First-principles data

Within DD-PBE0 on HSE06 geometries, a Rh dopant on a Ga site in wurtzite GaN [P6₃mc, no. 186] (charge -1, spin 3/2, about C3v symmetry, nucleus: Ga with 4 N at 1.90 to 1.96 Å, 3.2 Å from the atom with the most spin, mean of 3 alike) (remark: the isotropic part lacks core polarization) is found to have an A_iso(⁶⁹Ga) of -0.45 MHz and an anisotropic part (A∥ − a_iso)/2 of the ⁶⁹Ga hyperfine interaction of -0.60 MHz.
Within hybrid DFT (HSE06), Pb on Ga's site in β-Ga2O3 [C2/m] (charge 0, spin 1/2, on the Ga site with 6 O at a mean 2.00 Å, about Cs symmetry, nucleus: Ga with 6 O at 1.92 to 2.08 Å, 6.13 Å from the atom with the most spin, mean of 2 alike) (remark: this charge is never the stable one; the isotropic part lacks core polarization) is found to have an A_iso(⁶⁹Ga) of 11.1 MHz and an anisotropic part (A∥ − a_iso)/2 of the ⁶⁹Ga hyperfine interaction of 0.19 MHz.
Ti in an interstitial position in cubic GaAs (charge +1, spin 3/2, about Td symmetry, nucleus: Ga with 4 As at 2.45 to 2.46 Å, 8.39 Å from the atom with the most spin, mean of 24 alike) was studied in hybrid DFT (HSE06) (remark: the isotropic part lacks core polarization), where its A_iso(⁶⁹Ga) equals 1.58 MHz and its anisotropic part (A∥ − a_iso)/2 of the ⁶⁹Ga hyperfine interaction equals 0.10 MHz.
Within DD-PBE0 on HSE06 geometries, a Hf dopant on a Ga site in zinc-blende GaP (charge 0, spin 1/2, about D2 symmetry, nucleus: Ga with 4 P at 2.35 to 2.36 Å, 7.74 Å from the atom with the most spin, mean of 4 alike) (remark: the isotropic part lacks core polarization) is found to have an A_iso(⁶⁹Ga) of 10.8 MHz and an anisotropic part (A∥ − a_iso)/2 of the ⁶⁹Ga hyperfine interaction of 0.40 MHz.
The complex formed by a La dopant on an Al site and a Ga dopant on an Al site in α-Al₂O₃ (charge +2, spin 1, about C1 symmetry, nucleus: Ga with 5 O at 1.82 to 2.13 Å, part of the defect, 2.37 Å from the atom with the most spin) was studied in r2SCAN on HSE06 geometries (remark: the isotropic part lacks core polarization; in a test radical the isotropic part was over 25% off the all-electron value), where its A_iso(⁶⁹Ga) equals -21.2 MHz and its anisotropic part (A∥ − a_iso)/2 of the ⁶⁹Ga hyperfine interaction equals -0.65 MHz.
Within PBEsol on HSE06 geometries, the complex formed by a Ge dopant on an Al site and a Ga dopant on an Al site in wurtzite AlN (charge 0, spin 1/2, about Cs symmetry, nucleus: Ga with 4 N at 1.93 to 1.98 Å, part of the defect, 3.21 Å from the atom with the most spin) (remark: this charge is never the stable one; rough, as it's sensitive to the k-mesh; the isotropic part lacks core polarization) is found to have an A_iso(⁶⁹Ga) of 9.64 MHz and an anisotropic part (A∥ − a_iso)/2 of the ⁶⁹Ga hyperfine interaction of 0.32 MHz.